Calculated properties

[DFT-PBEsol] La₂Zn₆SiGe [Amm2]: bulk elastic modulus = 87 GPa